Computed values

r2SCAN predicts that a Zn atom (bonded to 4 O; to 5 O without the defect; 2.13 Å from the defect) at an O vacancy (charge +2; the missing O was bonded to 1 In, 1 Ga and 1 Zn; nearest metals Ga at 2.0 Å, Zn at 2.1 Å, In at 2.3 Å, Ga at 2.6 Å and Ga at 3.3 Å) in low-density a-InGaZnO4 (ρ = 5.53 g/cm³) (remark: such values missed their lab check; a learned potential made the glass; includes a lasting rearrangement of the glass) has a C_Q(⁶⁷Zn) of 18.1 MHz and a quadrupolar asymmetry parameter ηQ of 0.36.